4H-SiC, defect pair of antisite C on the Si sublattice and a vanadium substitutional on Si, 4H polytype, -1 charge state, C1 symmetry
functional: r2SCAN meta-GGA
remark: the defect has a further local mode, which wasn't calculated
interatomic distance d_C–C from the defect C, averaged over 2 adjacent C atoms (single-k-point calculation, 96-site supercell): 1.637 Å
total spin magnetic moment: 2 μB